r2SCAN run on wurtzite GaN with Er on 16.7% of the cation sites, stress-free, one quasi-random Ga40Er8N48 cell (remark: not checked against measurements) finished: unit-cell parameter a = 3.285 Å, unit-cell dimension along the c axis = 5.254 Å
ωB97M-V/C-PCM//B3LYP-D4 run on aqueous-phase Si–O bond cleavage by H2O in a Si(CH3)3-OSiH3 cluster model of low-k organosilicate glass, pure water, 3 explicit water molecules added, direct reaction, no adduct formed (remark: this method missed its lab check) finished: relative Gibbs energy of the pre-reactive complex (25 °C, separated reactants as zero) = 26.4 kJ/mol, free-energy barrier from the separated reactants for forming one Si–O bond and cleaving another Si–O bond with 4 hydrogen transfers at 25 °C = 162.3 kJ/mol, Gibbs energy ΔG of the post-reactive complex relative to the reactants at infinite separation (25 °C) = 33.3 kJ/mol
r2SCAN ΔSCF on r2SCAN+rVV10 geometries run on pristine ruthenium (0001) substrate, N atom (bonded to H and 2 C, and to Ru of the surface) of intact adsorbed HNMe2, coverage = 0.99/nm2 (remark: its lab check passed, but had no case like this) finished: N 1s core-electron binding energy (CEBE) from EF on a scale anchored to one measured line = 399.89 eV
ωB97M-V//ωB97X-D3(BJ) run on gaseous InClBr⁺, cation of: bromochloroindium finished: lowest-energy spin multiplicity = 1
LAK on r2SCAN geometries run on a-InGaZnO (In:Ga:Zn = 1:3:6), O atom (bonded to 2 Ga and 2 Zn at 1.85 to 2.16 Å), quenched, defect-free, sample ID 4 (remark: such values missed their lab check; a learned potential made the glass; the sign means little, as η is near 1) finished: C_Q(¹⁷O) = -3.37 MHz
LDA on r2SCAN+rVV10 geometries run on freestanding ZrO2 membrane with (110) faces and 8 cation layers, derived from the tetragonal P42/nmc polymorph, top and bottom surfaces each with 2 H2O added per 26 Å², Miller indices of the 3.6 × 3.6 × 5.2 Å cell (remark: the same calculation in r2SCAN+rVV10 missed its lab check) finished: specific surface energy (mean of both faces, relative to the crystal and free H2O at 0 K) = -0.63 J m-2, energy of adsorption on the initially bare film, per H2O (negative when energetically favoured) = -2.236 eV
HSE06 run on Si on Sn's site in free-standing monolayer 1T-SnSe2 (remark: such values missed their lab check) finished: ε(0/2+) − Ev = 0.19 eV, Ec − ε(0/2+) = 1.33 eV, (+2/0) charge transition level relative to the vacuum level = -6.39 eV
harmonic transition-state theory on r2SCAN+rVV10//rev-vdW-DF2 run on cyclo[CH2CH2CH2CH2CH2CH]_ads → cyclo[CH2CH2CH2CH2CHCH]_ads + H_ads at the molybdenum (110) surface (remark: the same calculation in rev-vdW-DF2 missed its lab check on barriers) finished: 200 °C forward rate constant, log10(k/s⁻¹) = 12.3, 300 °C forward rate constant, log10(k/s⁻¹) = 12.3, 400 °C forward rate constant, log10(k/s⁻¹) = 12.4, log10 of the reverse rate constant in s⁻¹ at 300 °C, per site at unit coverages = 3.7
RPBE//r2SCAN+rVV10 run on clean (111) surface of platinum, reaction Ru(dmbd)(CO)3 → Ru(dmbd)(CO)2* + CO* (Ru(dmbd)(CO)3 = tricarbonyl(2,3-dimethylbutadiene)ruthenium), surface cell area 1.07 nm² (remark: not checked against measurements; its electronic state is in doubt) finished: energy of the adsorbed products relative to the separated reactants, with surface annealing = -1.21 eV
r2SCAN+rVV10 run on AlN(10-10) with NH2 and H coadsorbed one per site on all first-layer Al and N atoms respectively, band of the C-H stretch of CH2 bonded to C and N (the 2nd highest in wavenumber of 3 such; one mode per cell) at the reacting site after the step N-H* + Hf(NEtMe)4 → N-Hf(NEtMe)3* + HNEtMe, 0.9 nm² surface cell (remark: noisy force constants; the product may have lower forms) finished: ν̃_harm = 2972 cm⁻¹, anharmonic wavenumber estimated from a Morse potential = 2839 cm⁻¹, vibrational wavenumber in the harmonic approximation with hydrogen exchanged for deuterium = 2194 cm⁻¹
r2SCAN+rVV10//rev-vdW-DF2 run on the reaction CoH(tmeda)Cl* + H* → Co(tmeda)Cl* + H2* on Al/Co-terminated CoAl(110), tmeda: tetramethylethylenediamine (remark: the same calculation in rev-vdW-DF2 missed its lab check; the energy of spin polarization is rev-vdW-DF2's; the program warned about an electronic state; may be too high, as its change with spin is borrowed; the slab's lower magnetic state isn't used) finished: activation energy relative to the separately adsorbed reactants = 1.97 eV
ωB97X-D3(BJ) run on gas-phase ligand exchange Pt(MeCp)(CH3)3 + AlCl3 → Pt(CH3)3Cl + Al(MeCp)Cl2 finished: R_Pt–C (reacting bond in reactant 1) = 2.31 Å, Pt–C Mayer bond order in the first reactant (reacting bond) = 1.36, Hirshfeld atomic charge on platinum in reactant 1 = 0.49 e, bond distance d(Al–Cl) (reactant 2, reacting bond) = 2.07 Å, MBO(Al–Cl) for the reacting bond in the second reactant = 1.27, Hirshfeld charge of the aluminum atom in the second reactant = 0.54 e
r2SCAN+rVV10 run on SiH3(NMe2) adsorbed on bare Ti(0001), coverage 0.84 per nm², reacted: split into SiC2H6N (on Ti) and 3 × H (on Ti), 3 Si-H bonds opened (remark: the slab's magnetism is unchecked; the slab's magnetism is probably much exaggerated) finished: shortest Si_ads–Ti_surf bond distance = 2.53 Å, shortest H_ads–Ti_surf bond distance = 1.96 Å
rev-vdW-DF2 run on SiI2 adsorbed on CsCl-type RuSi(110) with Ru/Si termination (remark: this method missed its lab check; some starts fell apart, so it may be short-lived) finished: adsorption energy E_ads (negative = bound) = -2.73 eV, formation energy w.r.t. HI(g) + SiH4(g) + H2(g) = -2.82 eV
r2SCAN ΔSCF run on a-InZnO (In:Zn = 1:3), O atom (of a hydroxyl; neighbours Zn at 1.99 Å (which has 4 O), Zn at 2.01 Å (4 O), Zn at 2.02 Å (4 O); H at 0.995 Å; 1.0 Å from the defect) at interstitial H (charge +1; as a hydroxyl; nearest metals Zn at 2.5 Å, Zn at 2.5 Å, Zn at 2.5 Å, Zn at 2.6 Å and Zn at 2.7 Å) (remark: a learned potential made the glass; without the cell's charged background, about 0.2 eV higher per unit of positive charge) finished: O 1s core-level shift (CLS) from the mean O binding energy in the pristine film = 1.68 eV
PBE0-D3(BJ)/SMD//B3LYP-D4 run on reaction of Si(NH2)3-NHSi(NH2)3 (SiN cluster model) with liquid water to break the Si-N bond, +3 explicit H2O, pure H2O, associative (remark: this method missed its lab check; the change with temperature is unreliable; ωB97M-V's Si-N barriers are far below those from measured etch rates) finished: log10 of the Eyring rate constant per bond (s⁻¹) in pure water at 80 °C = 1.9, log10 of the Eyring rate constant per bond (s⁻¹) in pure water at 160 °C = 2.2
RPBE//rev-vdW-DF2 run on (112) facet of tetragonal WSi2, Si-terminated, with adsorbed (CH3)3CN, supercell area of 1.66 nm² (remark: not checked against measurements; the surface itself rearranges; a forced packing, past saturation) finished: mean formation energy per adsorbate at 4.8 per nm², referenced to CH4(g), NH3(g) and H2(g) = 5.37 eV
transition-state theory on rev-vdW-DF2//r2SCAN+rVV10 run on bare W(110), reaction [C4H9N]H* + HfCl4 → [C4H9N]HfCl3* + HCl at a full inhibitor layer of butylamine (bound by BuNH2 → C4H10N* + ½ H2; 6.1 per nm²), 1.48 nm² cell, gas at 10 Pa (remark: not checked against measurements; from a constrained structure, not a true saddle; with estimated vibrations) finished: common logarithm of the forward reaction rate coefficient (per second, from the adsorbed state) at 250 °C = -31.8
PBEsol on HSE06 geometries run on theta-Al2O3 (C2/m), vacant O site, charge -1, spin 1/2, on the O site with 3 Al at a mean 1.79 Å, about Cs symmetry, nucleus: O with 3 Al at 1.75 to 1.90 Å, 1.9 Å from the atom with the most spin, mean of 2 alike finished: ¹⁷O hyperfine coupling (Axx + Ayy + Azz)/3 = -52.4 MHz, anisotropic part b of the ¹⁷O hyperfine interaction (A∥ = a_iso + 2b) = -2.14 MHz, ¹⁷O quadrupole coupling constant = 2.43 MHz, atomic spin population (Voronoi partitioning) = 0.026 electrons
RPBE//r2SCAN+rVV10 run on chlorinated monoclinic HfO2(-111), with 9.2 Cl per nm², reaction Hf* + 4 Cl* + 4 CH3OH(g) → Hf vacancy + Hf(OCH3)4(g) + 4 HCl(g) at a top Hf atom (originally bonded to 4 O and 3 Cl), 1.31 nm² cell (remark: r2SCAN+rVV10 missed its lab check on which materials etch; includes the strain of a crowded layer; may include a rearrangement of the surface) finished: energy of the overall reaction per atom removed = -1.23 eV
ωB97X-D3(BJ) run on transition state for conversion of WCl5 and HI into WCl4I and HCl by homogeneous vapor-phase protonolysis, doublet reaction channel finished: breaking tungsten–chlorine bond distance = 2.48 Å, Mayer bond order of the breaking W–Cl bond = 0.67, breaking hydrogen–iodine bond distance = 1.80 Å, Mayer bond order of the breaking H–I bond = 0.59, length of the forming W–I bond = 2.85 Å, Mayer's bond order for the nascent tungsten-iodine bond = 0.60
ωB97M(2)//PBE0-D3(BJ) run on the gas-phase reaction CuCl(C2H4) → CuCl + C2H4 (remark: this method missed its lab check) finished: bond dissociation enthalpy (BDE) at 298 K = 183.7 kJ/mol
ωB97M-V with measured sublimation enthalpies and rev-vdW-DF2's formation energy of the solid run on net reaction Mo(C6H6)2(g) + 2SiHCl3(g) + 2H2(g) = MoSi2(s) + 2C6H6(g) + 6HCl(g) (remark: this method missed its lab check) finished: enthalpy of reaction at 298 K = 1.01 eV
LDA run on Al- and Ta-codoped o-Hf0.5Zr0.5O2 (Pca2₁), Al at 6.25% and Ta at 6.25% of the cation sublattice, zero stress, single Hf14Zr14Al2Ta2O64 SQS, single domain, axis 1 ∥ long axis, axis 3 ∥ P (fluorite reference) (remark: not checked against measurements) finished: piezoelectric coefficient e33 = -1.71 C/m², piezoelectric coefficient e31 = -1.78 C/m², piezoelectric coefficient e32 = -1.66 C/m², piezoelectric coefficient e15 = -0.28 C/m², piezoelectric coefficient e24 = 0.80 C/m²